First-principles data

bare Mo(110) surface, reaction Ta(NtBu)(NMe2)3 → Ta(NtBu)(NMe2)2* + NMe2* (Ta(NtBu)(NMe2)3 = (tert-butylimido)tris(dimethylamido)tantalum) at a full inhibitor layer of aniline (bound by aniline → C6H6N* + ½ H2; 2.6 per nm²), less one molecule per cell,, A = 1.54 nm², P = 10 Pa | transition-state theory on r2SCAN+rVV10 (remark: not checked against measurements; from a constrained structure, not a true saddle; its electronic state is in doubt; the product can fall back, so it assumes a further step that takes 1 s; with estimated vibrations) | log10 of the site-normalized net reaction rate in s⁻¹ at 150 °C, with competing channels neglected -0.2 | log10 of the site-normalized net reaction rate in s⁻¹ at 250 °C, with competing channels neglected -3.7 | log10 of the site-normalized net reaction rate in s⁻¹ at 350 °C, with competing channels neglected -6.1
a-MoO3 surface (4.1 OH nm⁻²) representing the native oxide of molybdenum, reaction [C4H10O3P]* + Ru(tmm)(CO)3 → [C4H10O3P]Ru(tmm)(CO)2* + CO (Ru(tmm)(CO)3 = tricarbonyl(trimethylenemethane)ruthenium) at a full inhibitor layer of butylphosphonic acid (bound by BuPO3H2 + OH* → PC4H10O3* + H2O; 3.4 per nm²), less one molecule per cell,, A = 1.46 nm², P = 10 Pa | transition-state theory on HSE06-D3(BJ)//r2SCAN+rVV10 (remark: not checked against measurements; a structure isn't fully relaxed; from a constrained structure, not a true saddle; its electronic state is in doubt; may be too low, as electrons probably enter the slab's coarsely sampled conduction band; one patch of a glass that a learned potential made; the reference layer relaxed to a lower form; with estimated vibrations) | log10 of the site-normalized net reaction rate in s⁻¹ at 150 °C, with competing channels neglected -18.2 | log10 of the site-normalized net reaction rate in s⁻¹ at 250 °C, with competing channels neglected -14.8 | log10 of the site-normalized net reaction rate in s⁻¹ at 350 °C, with competing channels neglected -12.5
Si(110):H with one Si–H bond per top-layer atom, reaction Ru(dmbd)(CO)3 → Ru(dmbd)(CO)2* + CO (Ru(dmbd)(CO)3 = tricarbonyl(2,3-dimethylbutadiene)ruthenium), A = 1.25 nm², P = 10 Pa | transition-state theory on optB88-vdW//r2SCAN+rVV10 (remark: r2SCAN+rVV10 missed its lab check on sticking probabilities) | log10 of the site-normalized net reaction rate in s⁻¹ at 150 °C, with competing channels neglected -11.8 | log10 of the site-normalized net reaction rate in s⁻¹ at 250 °C, with competing channels neglected -9.6 | log10 of the site-normalized net reaction rate in s⁻¹ at 350 °C, with competing channels neglected -8.2 | log10 of the site-normalized net reaction rate in s⁻¹ at 450 °C, with competing channels neglected -7.1
amorphous Al2O3 with 7.2 OH per nm², reaction SiH3Cl → SiH3* + Cl* (with one of the surface's OH pulled off it and onto the Si in the product's settled form, so that the unit has no bond to the surface), 1.11 nm² cell, gas at 10 Pa | transition-state theory on HSE06-D3(BJ)//r2SCAN+rVV10 (remark: r2SCAN+rVV10 missed its lab check on sticking probabilities; a lower path may exist; a product has no bond to the surface, and might desorb; includes a surface proton's move; one patch of a glass that a learned potential made; the product can fall back, so it assumes a further step that takes 1 s; the slab has a lower form; with estimated vibrations) | log10 of the site-normalized net reaction rate in s⁻¹ at 150 °C, with competing channels neglected -3.4 | log10 of the site-normalized net reaction rate in s⁻¹ at 250 °C, with competing channels neglected -3.5 | log10 of the site-normalized net reaction rate in s⁻¹ at 350 °C, with competing channels neglected -5.1 | log10 of the site-normalized net reaction rate in s⁻¹ at 450 °C, with competing channels neglected -6.3
bare Ru(10-10) surface, reaction MoOCl4 → MoOCl3* + Cl*, A = 0.92 nm², P = 10 Pa | transition-state theory on r2SCAN+rVV10 (remark: this method missed its lab check on sticking probabilities; a bond of the adsorbed molecule is much longer than in the gas; other bonds change too; r2SCAN+rVV10's magnetism here may be an artefact) | log10 of the site-normalized net reaction rate in s⁻¹ at 150 °C, with competing channels neglected 4.2 | log10 of the site-normalized net reaction rate in s⁻¹ at 250 °C, with competing channels neglected 4.2 | log10 of the site-normalized net reaction rate in s⁻¹ at 350 °C, with competing channels neglected 4.1 | log10 of the site-normalized net reaction rate in s⁻¹ at 450 °C, with competing channels neglected 4.1
methyl-functionalized amorphous SiO2 (model of SiOCH) with 2.8 Si-CH3/nm² and 1.4 OH/nm², reaction O-H* + Si(OH)(OtBu)3 → O-Si(OH)(OtBu)2* + tBuOH (Si(OH)(OtBu)3 = tris(tert-butoxy)(hydroxy)silane) at a full inhibitor layer of (dimethylamino)trimethylsilane (bound by SiMe3(NMe2) + H* → SiC3H9* + C2H7N; 0.7 per nm²), A = 1.45 nm², P = 10 Pa | transition-state theory on ωB97M-V//r2SCAN+rVV10 (remark: not checked against measurements; one patch of a glass that a learned potential made; the slab may have a lower form; with estimated vibrations) | log10 of the site-normalized net reaction rate in s⁻¹ at 150 °C, with competing channels neglected -16.5 | log10 of the site-normalized net reaction rate in s⁻¹ at 250 °C, with competing channels neglected -14.1 | log10 of the site-normalized net reaction rate in s⁻¹ at 350 °C, with competing channels neglected -12.5
amorphous HfO2 with 6.7 OH per nm², reaction [C8H17S]* + HfCp(NMe2)3 → NMe2* + [C8H17S]Hf(C5H5)(NMe2)2 (HfCp(NMe2)3 = (cyclopentadienyl)tris(dimethylamido)hafnium) at a full inhibitor layer of 1-octanethiol (bound by OctSH + OH* → C8H17S* + H2O; 4.2 per nm²), less one molecule per cell,, 1.19 nm² cell, gas at 10 Pa | transition-state theory on optB88-vdW//r2SCAN+rVV10 (remark: not checked against measurements; from a constrained structure, not a true saddle; one patch of a glass that a learned potential made; the separated products may be too high; with estimated vibrations) | log10 of the site-normalized net reaction rate in s⁻¹ at 150 °C, with competing channels neglected -8.9 | log10 of the site-normalized net reaction rate in s⁻¹ at 250 °C, with competing channels neglected -8.6 | log10 of the site-normalized net reaction rate in s⁻¹ at 350 °C, with competing channels neglected -8.3
bare W(110) surface, reaction Al(iBu)3 → Al(iBu)2* + iBu* (Al(iBu)3 = triisobutylaluminium) at a full inhibitor layer of (dimethylamino)trimethylsilane (bound by SiMe3(NMe2) → SiC5H14N* + ½ H2; 2.0 per nm²), less one molecule per cell,, A = 1.48 nm², P = 10 Pa | transition-state theory on r2SCAN+rVV10 (remark: not checked against measurements; from a constrained structure, not a true saddle; the product can fall back, so it assumes a further step that takes 1 s; with estimated vibrations) | log10 of the site-normalized net reaction rate in s⁻¹ at 150 °C, with competing channels neglected 1.5 | log10 of the site-normalized net reaction rate in s⁻¹ at 250 °C, with competing channels neglected 1.3 | log10 of the site-normalized net reaction rate in s⁻¹ at 350 °C, with competing channels neglected 1.0
bare TiN(100), reaction [C3H7Cl2Si]* + MoCl5 → Cl* + [C3H7Cl2Si]MoCl4* at a full inhibitor layer of trichloro(propyl)silane (bound by Si(nPr)Cl3 → SiC3H7Cl2* + Cl*; 1.7 per nm²), 1.78 nm² cell, gas at 10 Pa | transition-state theory on r2SCAN+rVV10 (remark: not checked against measurements; from a constrained structure, not a true saddle; in the adsorbed product the ligand only bridges to the surface; no saddle was found; the product can fall back, so it assumes a further step that takes 1 s; with estimated vibrations) | log10 of the site-normalized net reaction rate in s⁻¹ at 250 °C, with competing channels neglected -3.7 | log10 of the site-normalized net reaction rate in s⁻¹ at 400 °C, with competing channels neglected -2.9 | log10 of the site-normalized net reaction rate in s⁻¹ at 550 °C, with competing channels neglected -2.4
hydroxyl-covered hexagonal La2O3(0001) (OH coverage 10.0 nm⁻²), reaction O-H* + Ru(dmbd)(CO)3 → O-Ru(CO)3(dmbd·H)* (Ru(dmbd)(CO)3 = tricarbonyl(2,3-dimethylbutadiene)ruthenium), A = 1.20 nm², P = 10 Pa | transition-state theory on HSE06-D3(BJ)//r2SCAN+rVV10 (remark: r2SCAN+rVV10 missed its lab check on sticking probabilities; a lower path may exist; other bonds change too; the product can fall back, so it assumes a further step that takes 1 s; the slab has a lower form; the surface has many forms, and lower ones may exist; with estimated vibrations) | log10 of the site-normalized net reaction rate in s⁻¹ at 150 °C, with competing channels neglected -21.3 | log10 of the site-normalized net reaction rate in s⁻¹ at 250 °C, with competing channels neglected -20.4 | log10 of the site-normalized net reaction rate in s⁻¹ at 350 °C, with competing channels neglected -19.8 | log10 of the site-normalized net reaction rate in s⁻¹ at 450 °C, with competing channels neglected -19.4
amorphous WO3 with 4.1 OH per nm² (a model of tungsten's native oxide), reaction O-H* + MoCl5 → O-MoCl4* + HCl at a full inhibitor layer of ethanol (bound by EtOH + OH* → C2H5O* + H2O; 3.4 per nm²), 1.46 nm² cell, gas at 10 Pa | transition-state theory on rev-vdW-DF2//r2SCAN+rVV10 (remark: not checked against measurements; a surface atom is drawn up, over an unknown barrier; from a constrained structure, not a true saddle; one patch of a glass that a learned potential made; the products lie above the transition state; with estimated vibrations) | log10 of the site-normalized net reaction rate in s⁻¹ at 250 °C, with competing channels neglected 2.8 | log10 of the site-normalized net reaction rate in s⁻¹ at 400 °C, with competing channels neglected 2.5 | log10 of the site-normalized net reaction rate in s⁻¹ at 550 °C, with competing channels neglected 2.2
a-Si3N4 slab terminated by NH2 (4.3 nm⁻²) and NH (4.3 nm⁻²), reaction [C8H17O3P]H* + Ru(EtCp)2 → [C8H17O3P]Ru(EtCp)* + EtCpH (Ru(EtCp)2 = bis(ethylcyclopentadienyl)ruthenium) at a full inhibitor layer of octylphosphonic acid (bound by OctPO3H2 + NH2* → PC8H18O3* + NH3; 4.3 per nm²), less one molecule per cell,, A = 1.16 nm², P = 10 Pa | transition-state theory on HSE06-D3(BJ)//r2SCAN+rVV10 (remark: not checked against measurements; from a constrained structure, not a true saddle; its edge-sharing tetrahedra may be unusually reactive; one patch of a glass that a learned potential made; the product can fall back, so it assumes a further step that takes 1 s; the reference layer relaxed to a lower form; the separated products may be too high; the slab has a lower form; with estimated vibrations) | log10 of the site-normalized net reaction rate in s⁻¹ at 150 °C, with competing channels neglected -29.9 | log10 of the site-normalized net reaction rate in s⁻¹ at 250 °C, with competing channels neglected -23.8 | log10 of the site-normalized net reaction rate in s⁻¹ at 350 °C, with competing channels neglected -19.3
bare Co(0001) surface, reaction Ru(EtCp)2 → C14H17Ru* + H* (by C-H scission; Ru(EtCp)2 = bis(ethylcyclopentadienyl)ruthenium) at a full inhibitor layer of trimethoxy(propyl)silane (bound by Si(nPr)(OMe)3 → SiC6H15O3* + ½ H2; 1.4 per nm²), A = 1.47 nm², P = 10 Pa | transition-state theory on rev-vdW-DF2//r2SCAN+rVV10 (remark: not checked against measurements; an unconfirmed saddle; assumes that the H is carried off; the inhibitors move aside, over an unknown barrier; with estimated vibrations) | log10 of the site-normalized net reaction rate in s⁻¹ at 150 °C, with competing channels neglected -3.2 | log10 of the site-normalized net reaction rate in s⁻¹ at 250 °C, with competing channels neglected -2.9 | log10 of the site-normalized net reaction rate in s⁻¹ at 350 °C, with competing channels neglected -2.6
hydroxylated monoclinic ZrO2(-111), with 4.5 bridging OH per nm², carrying the product of O-H* + MoOCl4 → O-MoOCl3* + HCl, reaction MoOCl3* + H2 → MoHOCl2* + HCl, A = 1.33 nm², P = 10 Pa | transition-state theory on r2SCAN+rVV10 (remark: not checked against measurements) | log10 of the site-normalized net reaction rate in s⁻¹ at 150 °C, with competing channels neglected -11.3 | log10 of the site-normalized net reaction rate in s⁻¹ at 250 °C, with competing channels neglected -8.6 | log10 of the site-normalized net reaction rate in s⁻¹ at 350 °C, with competing channels neglected -6.8 | log10 of the site-normalized net reaction rate in s⁻¹ at 450 °C, with competing channels neglected -5.5
Cl-terminated Si0.5Ge0.5(100)-(2×1) (one Cl per dimer atom), reaction Cl* + Si3H8 → SiH3* + SiH2(SiH3)Cl, A = 1.22 nm², P = 10 Pa | transition-state theory on r2SCAN+rVV10 (remark: this method missed its lab check on sticking probabilities; a lower path may exist; one random arrangement of the alloy; with estimated vibrations) | log10 of the site-normalized net reaction rate in s⁻¹ at 150 °C, with competing channels neglected -19.9 | log10 of the site-normalized net reaction rate in s⁻¹ at 250 °C, with competing channels neglected -16.3 | log10 of the site-normalized net reaction rate in s⁻¹ at 350 °C, with competing channels neglected -13.9 | log10 of the site-normalized net reaction rate in s⁻¹ at 450 °C, with competing channels neglected -12.1
bare Cu(111) surface, reaction Ru(tmm)(CO)3 → Ru(CO)3* + tmm* (Ru(tmm)(CO)3 = tricarbonyl(trimethylenemethane)ruthenium) at a full inhibitor layer of butyltrihydroxysilane (bound by Si(nBu)(OH)3 → SiC4H11O3* + ½ H2; 5.4 per nm²), less one molecule per cell,, A = 1.48 nm², P = 10 Pa | transition-state theory on optB88-vdW//r2SCAN+rVV10 (remark: not checked against measurements; a lower path may exist; a surface atom is drawn up, over an unknown barrier; from a constrained structure, not a true saddle; its electronic state is in doubt; the final products' energy is unknown; the inhibitors move aside, over an unknown barrier; the reference layer relaxed to a lower form; with estimated vibrations) | log10 of the site-normalized net reaction rate in s⁻¹ at 150 °C, with competing channels neglected -40.2 | log10 of the site-normalized net reaction rate in s⁻¹ at 250 °C, with competing channels neglected -32.6 | log10 of the site-normalized net reaction rate in s⁻¹ at 350 °C, with competing channels neglected -27.4